Simulation summary

compound; symmetry; case; functional; remark; result
Cs1 Ir2 Sb2; I4/mmm; -; r2SCAN+rVV10; -; "reflectance (450 nm) 37 %; reflectance (550 nm) 42 %; reflectance (633 nm) 41 %; reflectance (650 nm) 41 %"
Cs2 F12 Mo3 Tl1; C2/m; -; r2SCAN+U; -; "effective density of valence states at 300 K 1.9e+20 per cm³; distance to the next valence band of its spin 0.17 eV; distance to the valence top of the other spin 0.26 eV"
Ga1 Np3 O12 Tl2; P-1; 237Np nuclear gamma resonance (NGR) spectrum; DFT-r2SCAN; -; mean isomer shift against NpAl2 -66 mm/s
SrCoPuO6; P-31c; -; r2SCAN+U; -; "electrons per atom (filled shells, O 2p) 4.6; band centre from the valence band top (filled shells, O 2p) -2.78 eV"
Mn2 Ni4 Zn3; P-3m1; -; DFT-r2SCAN; -; "elastic constant (C11) 284 GPa; elastic constant (C12) 107 GPa; elastic constant (C13) 70.2 GPa; elastic constant (C33) 307 GPa; elastic constant (C44) 51.9 GPa; elastic constant (C14) 48.8 GPa"
Ag2 Au1 Ga8; C2/m; -; DFT-r2SCAN; -; resistivity times mean free path along worst axis 17.2 ×10⁻¹⁶ Ω m²
Br8 Pb1 Pu1 Rb2; P2/m; -; r2SCAN+rVV10 shifted to the HSE06 gap; -; "theoretical onset above band gap 0.28 eV; onset of direct absorption at 10 per μm 4.20 eV; direct absorption at 589 nm 2.0 per μm; efficiency of an ideal solar cell 0.5 μm thick by direct absorption 25.1 %"
In1 Sc2 Si1; P2_1/m; -; DFT-r2SCAN; -; volume 21.2 Å³/atom
Se5 Si1 Y5; C2/m; -; r2SCAN+rVV10; -; volume 26.0 Å³/atom
Mg1 O6 Sn1 Y2; R3; -; DFT-r2SCAN; -; "electrons per atom (filled shells, O 2p) 5.1; band centre from the valence band top (filled shells, O 2p) -1.51 eV"
Mn4 Nb1 Sc1; R3m; -; DFT-r2SCAN; metallic, and in good metals electrons carry most of the heat; "bulk over shear modulus 0.87; longitudinal sound speed 5.20 km/s; transverse sound speed 3.50 km/s; mean sound speed 3.82 km/s; Debye temperature 455 K; minimum lattice thermal conductivity 1.1 W/(m K)"
Al1 O24 P6 Ta3; R3; -; DFT-r2SCAN; -; "elastic constant (C11) 201 GPa; elastic constant (C12) 70.2 GPa; elastic constant (C13) 73.8 GPa; elastic constant (C33) 82.1 GPa; elastic constant (C44) 62.1 GPa; elastic constant (C14) -10.5 GPa"